Computed values

Compound & System & Method & Remark & E_diss at 0 K [eV] \\
\hline
the gas-phase dissociation EtOH⁺ → CH2OH⁺ + CH3 & parent molecule: ethanol & ωB97M-V//ωB97X-D3(BJ) & not checked against measurements & 0.98 \\
fragmentation of gaseous PBr₃⁺ to PBr₂⁺ and a neutral Br atom & - & ωB97M-V//ωB97X-D3(BJ) & not checked against measurements & 1.53 \\
anion dissociation (InCl(NH₂)⁻ → In(NH₂) + Cl⁻, gas phase) & - & ωB97M-V//ωB97X-D3(BJ) & not checked against measurements & 1.26 \\
gas-phase dissociation GeCl3(NHtBu)⁺ → GeCl2(NHtBu)⁺ + Cl & - & ωB97M-V//ωB97X-D3(BJ) & not checked against measurements; the ion is at best metastable & 2.37 \\
fragmentation pathway [RhH(OAc)₂]⁺ → Rh(OAc)₂ + [H]⁺ (gas phase) & - & ωB97M-V//ωB97X-D3(BJ) & not checked against measurements & 6.97 \\
gas-phase dissociation Hf(NMe2)2(OMe)⁻ → Hf(NMe2)2⁻ + OCH3 & - & ωB97M-V//ωB97X-D3(BJ) & not checked against measurements & 5.12 \\
CoOF⁻ + F dissociation channel of isolated CoOF₂⁻ & - & ωB97M-V//ωB97X-D3(BJ) & not checked against measurements; unsure, as CCSD(T) disagrees & 4.21 \\
gas-phase dissociation BEt2⁺ → BEt⁺ (rearranged) + C2H5 & - & ωB97M-V//ωB97X-D3(BJ) & not checked against measurements & 5.77 \\